Calculated properties

CH3OH(ad) on a Ru(0001) slab preloaded with 1.9 C5H4Et groups per nm², lateral cell area: 1.59 nm² / optB88-vdW//rev-vdW-DF2 (remark: the same calculation in rev-vdW-DF2 missed its lab check on clean surfaces; the clean surface's cell may differ in width; it binds differently on the clean surface) / change in E_ads with respect to the pristine surface (positive = less strongly bound): 0.15 eV
MoH2Cp2 adsorbed on Mo(110) precovered with 11.4 NH per nm², lateral cell area: 1.75 nm² / rev-vdW-DF2 (remark: this method missed its lab check on clean surfaces; it may split as it lands; an adsorbed state may be short-lived; it binds differently on the clean surface) / change in E_ads with respect to the pristine surface (positive = less strongly bound): 2.19 eV